Simulation summary

| Crystal | Functional | Interface energy [J/m²] |
|---|---|---|
| Ga on AlAs(110) | DFT-r2SCAN | 0.671 |